{"formula": "pristine Cu(110)", "case": "ordered monolayer of the phosphonic acid C10H6F17O3P (R-PO(OH)2 → RPO3H* + ½ H2, R = 1H,1H,2H,2H-perfluorodecyl)", "xc": "r²SCAN+rVV10 on rev-vdW-DF2 geometries", "remark": "this kind of calculation missed its lab check", "packing density with the lowest energy per molecule (out of 2.79, 3.19 and 3.72) [molecules/nm²]": 3.72}
{"formula": "adsorbate-free RuO2(110)", "case": "ordered monolayer of the amine C4H11N (R-NH2 → RNH2*, R = butyl)", "xc": "rev-vdW-DF2", "remark": "this kind of calculation missed its lab check; r2SCAN+rVV10's magnetism here may be an artefact; at one density or more, without spin, though the layer may be magnetic", "packing density with the lowest energy per molecule (out of 2.55, 3.4 and 5.1) [molecules/nm²]": 2.55}
{"formula": "adsorbate-free NiAl(110)", "case": "ordered monolayer of the alcohol C18H38O (R-OH → RO* + ½ H2, R = octadecyl)", "xc": "r²SCAN+rVV10 on rev-vdW-DF2 geometries", "remark": "this kind of calculation missed its lab check", "packing density with the lowest energy per molecule (out of 3.46 and 4.33) [molecules/nm²]": 4.33}
{"formula": "bare tetragonal SrTiO3(001), SrO-ended", "case": "ordered monolayer of the alcohol C8H18O (R-OH → RO* + H*, R = octyl, H* on a surface anion)", "xc": "optB88-vdW on rev-vdW-DF2 geometries", "remark": "this kind of calculation missed its lab check", "packing density with the lowest energy per molecule (out of 3.3 and 4.95) [molecules/nm²]": 3.30}